DFT results

crystal, theory, remark, reaction threshold energy from thermochemistry at 0 K [eV]
reaction RhO₂(g) + e⁻ → RhO(g) + O⁻(g), CCSD(T)//ωB97X-D3(BJ), not checked against measurements; some of this molecule's thresholds have a large triples correction, 3.30
dissociative ionization of gaseous BCl(OH₂) to BCl⁺ + H₂O + 2e⁻ by electron impact, B2GP-PLYP-D3(BJ)//ωB97X-D3(BJ), not checked against measurements, 9.85
the gas-phase dissociative electron attachment e⁻ + Al(SiMe3)Cl → Al(SiMe3)⁻ + Cl, PBE0-D3(BJ)//ωB97X-D3(BJ), not checked against measurements, 3.48
the gas-phase dissociative ionization e⁻ + Sn(NH2)2 → Sn(NH2) + NH2⁺ + 2 e⁻, r2SCAN-D4//ωB97X-D3(BJ), not checked against measurements, 14.16